Calculations on the third transition state in the aqueous cleavage of the Si-O bond of SiF3-OB(OH)2 (a cluster model of borosilicate glass) by water (helped by H3PO4) (3 further explicit waters, etchant at 1 mol/L, associative path; at this point: H transfer) with B3LYP-D4/C-PCM yield a distance between the central Si and the leaving O of 1.839 Å and a magnitude of the imaginary vibrational frequency of 671 cm^-1.